Compound  Symmetry  Method  Remark  Result  measured
BiFeO3  Pc  r2SCAN+U  -  site magnetic moment (max.) 3.77 μ_B; μ_0M_s 0.00 T; energetic preference for ferromagnetism over the lowest-lying alternative ordering -156 meV per magnetic atom  BiFeO3 (R3c): saturation magnetisation 0.03213 T (298 K, weak ferromagnetism of thin film, fields up to 10 kOe, VSM); BiFeO3 (perovskite, R3c): ordered moment 3.7 μB (for Fe, neutron diffraction)
V2AgAl  P4/nmm  r2SCAN  -  site magnetic moment (max.) 1.56 μ_B; μ_0M_s 0.00 T; absolute value of the spin polarization at EF 0.00 %  -
WFe2Zn  Fm-3m  r2SCAN  -  site magnetic moment (max.) 2.41 μ_B; μ_0M_s 0.00 T; absolute value of the spin polarization at EF 0.00 %; energetic preference for ferromagnetism over the lowest-lying alternative ordering -315 meV per magnetic atom  -
Ni2Mo3Cl14  P1  r2SCAN+U+rVV10  -  site magnetic moment (max.) 2.12 μ_B; μ_0M_s 0.05 T  -
PbFe2O4  P2_1  HSE06  -  site magnetic moment (max.) 3.74 μ_B; μ_0M_s 0.00 T; energetic preference for ferromagnetism over the lowest-lying alternative ordering -288 meV per magnetic atom  -
CuCoInO4  P1  r2SCAN+U  the magnetic order is undecided  site magnetic moment (max.) 2.80 μ_B; μ_0M_s 0.08 T; absolute value of the spin polarization at EF 25 %; energetic preference for ferromagnetism over the lowest-lying alternative ordering -37.5 meV per magnetic atom  -
LiNiO2  C2/c  r2SCAN+U  -  site magnetic moment (max.) 1.00 μ_B; μ_0M_s 0.00 T; energetic preference for ferromagnetism over the lowest-lying alternative ordering -5.5 meV per magnetic atom  -
CuNiO2  C2/m  r2SCAN+U  the magnetic order is undecided  site magnetic moment (max.) 1.63 μ_B; μ_0M_s 0.00 T; absolute value of the spin polarization at EF 0.00 %; energetic preference for ferromagnetism over the lowest-lying alternative ordering -115 meV per magnetic atom  -